Task: estimate the SOGGA11 result for In-site Zn (site 3 of 8) in In8S3Se3Te2 in Pm, #6 (1 of 16 replaced).
Answer: calculated largest gap near EF 0.814 eV and calculated highest occupied to lowest unoccupied eigenvalue gap 0.000 eV